Calculated properties

formula; space group; case; functional; result
MnFe; P4/mmm; on the lattice of MnGa; r2SCAN+rVV10; "density of electronic states g(E) within roughly 0.2 eV on either side of the Fermi level 0.742 states/eV per atom; mean carrier speed at the Fermi energy 4.330 10⁵ m/s; near-EF spin polarization -56.37 %; highest spin magnetic moment among all atomic sites 3.615 μB"
Sc₃In₂Ga₃; P6̄m2; -; revPBE; calculated band gap 0.0 eV